First-principles data

When an aluminum substitutional on tin (AlSn) in Pb5 S5 Sn1 Te1 in P3m1, trigonal (1 out of 4) is calculated with HSE06, the theoretical HOMO-LUMO energy gap ΔE_HL is 0.000 eV.
We ran PBEsol on Ba1 F8 Mo2 in Immm, orthorhombic (remark: not the ground state; without LO-TO splitting) and found that its highest optical phonon frequency at Γ is 537 cm-1.